crystal & space group & case & method & remark & result \\
\hline
zinc blende gallium arsenide & F-43m, No. 216 & W substitutional on Ga (W_Ga), defect charge +1, spin moment 2 μB, concentration 1·10²⁰ cm⁻³, neglecting scattering by free electrons and holes & PBEsol (partly with r2SCAN force constants) + T-matrix and Boltzmann transport & the same calculation in r2SCAN missed its lab check on dopants that give free carriers; the defect's scattering is probably a little low; leaves out scattering by the defect's spin or reorientation & lattice thermal conductivity κL at 300 K including only the force-constant perturbation of the defect 26.7 W/(m K) \\
zinc blende boron nitride & - & Si substitutional on B (Si_B), [defect] = 1×10²⁰ cm⁻³, q = +1, ignoring scattering from mobile carriers & r2SCAN + T-matrix and Boltzmann transport & this method missed its lab check on dopants that give free carriers; the defect's scattering is probably a little low & lattice contribution to thermal conductivity at 300 K including boundary scattering with Lb = 20 nm 58.6 W/(m K); lattice contribution to thermal conductivity at 300 K including boundary scattering with Lb = 100 nm 153 W/(m K); lattice contribution to thermal conductivity at 300 K including boundary scattering with Lb = 1000 nm 312 W/(m K) \\
4H-SiC & P63mc & Br on C's site, 4H polytype, hexagonal (h) C site, charge +3, no free-carrier scattering, 1e20 defects/cm³, averaged over directions & r2SCAN + T-matrix and Boltzmann transport & this method missed its lab check on dopants that give free carriers & phonon thermal conductivity at 300 K with the defect's mass mismatch but unchanged force constants 191 W/(m K) \\
indium gallium zinc oxide (ZnInGaO4) & R3m, No. 160 & O vacancy, 1 × 10²⁰ cm⁻³ defects of charge +2 on oxygen sites surrounded by 1 Ga and 3 In, ordered structural model, phonon scattering by carriers ignored, mean over crystal directions & HSE06 (partly with r2SCAN force constants) + T-matrix and Boltzmann transport & the same calculation in r2SCAN missed its lab check on dopants that give free carriers; the defect's scattering is probably a little low; the real, disordered material conducts heat much less well; a lower structure may have been missed; this charge state may not be the stable one & lattice contribution to thermal conductivity at 300 K including boundary scattering with Lb = 20 nm 5.11 W/(m K); lattice contribution to thermal conductivity at 300 K including boundary scattering with Lb = 100 nm 8.74 W/(m K); lattice contribution to thermal conductivity at 300 K including boundary scattering with Lb = 1000 nm 14.8 W/(m K) \\